1T-SiTe2 (P-3m1) / HISS+SOC / calculated energy gap: 0.00 eV
orthorhombic SrO3 (Aea2), +4.5% [100]/[010] shear strain / r2SCAN meta-GGA / strain energy per atom: 2.938 meV per atom / τ: 1.470 GPa